compound; symmetry; system; theory; remark; result
atomic Al overlayer on Al₃Ti(110), Al-terminated surface; -; simulation cell of 1.4 nm² in the surface plane; rev-vdW-DF2; -; "WF at 6.4 per nm² 4.42 eV; mean atoms-in-molecules (Bader) net charge per adsorbate at 6.4 per square nanometre -0.02 e; WF at 17.1 per nm² 4.32 eV; mean atoms-in-molecules (Bader) net charge per adsorbate at 17.1 per square nanometre 0.00 e"
pseudomorphic Fe on Pd(100); -; 1 monolayer; r2SCAN+rVV10; the slab's magnetism may be an artefact; "vacuum level relative to the Fermi level 4.43 eV; closest film–substrate contact to Pd, first film layer 2.61 angstrom; atoms-in-molecules (AIM) charge per atom of the first layer 0.36 e; layer-resolved Hirshfeld spin moment per atom of the top layer, absolute value 3.26 μB; d-band centre of the outermost atomic layer, referenced to the Fermi energy -1.48 eV"
adlayer of cod on Al-terminated θ-CuAl2(001); -; 1.46 nm² cell, cod: 1,5-cyclooctadiene; rev-vdW-DF2; lies above a mixture of thinner and denser layers in rev-vdW-DF2; "WF at 1.4 per nm² 4.08 eV; mean atoms-in-molecules (Bader) net charge per adsorbate at 1.4 per square nanometre -1.33 e; WF at 2.1 per nm² 4.10 eV; mean atoms-in-molecules (Bader) net charge per adsorbate at 2.1 per square nanometre -1.34 e"
Ta; Im3̄m, cubic; free-standing 1.4 nm thick (110) film, 6 monolayers; r2SCAN; this method missed its lab check on elements' work functions; workfunction ϕ 4.81 eV
pseudomorphic W film on Ti(0001); -; 3 ML film; r2SCAN+rVV10; the slab's magnetism may be an artefact; "vacuum level relative to the Fermi level 4.63 eV; closest film–substrate contact to Ti, first film layer 2.67 angstrom; layer-resolved Hirshfeld spin moment per atom of the top layer, absolute value 0.00 μB; d-band centre of the outermost atomic layer, referenced to the Fermi energy 0.05 eV"
initially bare Ag(111), after adsorbing 10.4 Cl per nm²; -; 0.86 nm² cell; RPBE//r2SCAN+rVV10; "a rebuilt layer, which a real surface needn't reach; r2SCAN+rVV10 missed its lab check on level shifts"; "vacuum level relative to the Fermi level 5.43 eV; ΔΦ relative to the unmodified surface 1.17 eV"
bare Ru(0001) surface; -; lateral cell area of 0.76 nm²; RPBE//r2SCAN+rVV10; -; vacuum level relative to the Fermi level 4.80 eV
adlayer of atomic Si on Si-terminated ZrSi2(021) (axes c < a < b); -; simulation cell of 0.92 nm² in the surface plane; rev-vdW-DF2; -; "WF at 1.1 per nm² 4.96 eV; mean atoms-in-molecules (Bader) net charge per adsorbate at 1.1 per square nanometre -0.11 e; WF at 6.6 per nm² 5.04 eV; mean atoms-in-molecules (Bader) net charge per adsorbate at 6.6 per square nanometre -0.14 e; WF at 10.9 per nm² 4.79 eV; mean atoms-in-molecules (Bader) net charge per adsorbate at 10.9 per square nanometre -0.04 e"
EtCp-covered Rh(211); -; simulation cell of 1.07 nm² in the surface plane; rev-vdW-DF2; -; "WF at 0.9 per nm² 4.29 eV; mean atoms-in-molecules (Bader) net charge per adsorbate at 0.9 per square nanometre -0.13 e; WF at 1.9 per nm² 3.79 eV; mean atoms-in-molecules (Bader) net charge per adsorbate at 1.9 per square nanometre -0.21 e; WF at 2.8 per nm² 3.76 eV; mean atoms-in-molecules (Bader) net charge per adsorbate at 2.8 per square nanometre -0.26 e"
NH₂ adlayer on Si-terminated C54-TiSi₂(111); -; simulation cell of 1.36 nm² in the surface plane; rev-vdW-DF2; the surface itself rearranges; "WF at 2.9 per nm² 3.50 eV; mean atoms-in-molecules (Bader) net charge per adsorbate at 2.9 per square nanometre -0.75 e; WF at 5.9 per nm² 2.78 eV; mean atoms-in-molecules (Bader) net charge per adsorbate at 5.9 per square nanometre -0.77 e; WF at 10.3 per nm² 2.35 eV; mean atoms-in-molecules (Bader) net charge per adsorbate at 10.3 per square nanometre -0.77 e"
CH₃C adsorbed on Al/Co-terminated CoAl(110); -; simulation cell of 0.91 nm² in the surface plane; rev-vdW-DF2; -; "WF at 1.1 per nm² 4.58 eV; mean atoms-in-molecules (Bader) net charge per adsorbate at 1.1 per square nanometre -0.72 e; WF at 2.2 per nm² 4.21 eV; mean atoms-in-molecules (Bader) net charge per adsorbate at 2.2 per square nanometre -0.73 e; WF at 3.3 per nm² 3.92 eV; mean atoms-in-molecules (Bader) net charge per adsorbate at 3.3 per square nanometre -0.73 e"
Cl-covered Al(110) at a coverage of 17.8 Cl atoms/nm², starting from the clean surface; -; lateral cell area of 0.90 nm²; rev-vdW-DF2//r2SCAN+rVV10; "a rebuilt layer, which a real surface needn't reach; r2SCAN+rVV10 missed its lab check on level shifts"; "vacuum level relative to the Fermi level 5.96 eV; ΔΦ relative to the unmodified surface 1.70 eV"